First-principles data

amorphous InGaZnO4, Ga atom (bonded to 4 O; 3.86 Å from the defect) at an O vacancy (charge +2; the missing O was bonded to 1 Ga and 2 Zn; nearest metals Zn at 1.9 Å, Ga at 2.1 Å, Zn at 2.6 Å, Zn at 2.8 Å and Zn at 3.3 Å)
functional: r2SCAN
remark: not checked against measurements; a learned potential made the glass; without the cell's charged background, about 0.2 eV higher per unit of positive charge; with the core hole its sign may differ
initial-state Ga 1s binding-energy shift (relative to its element's mean in the defect-free film): -0.04 eV
initial-state Ga 1s binding-energy shift (relative to the same atom without the defect): -0.08 eV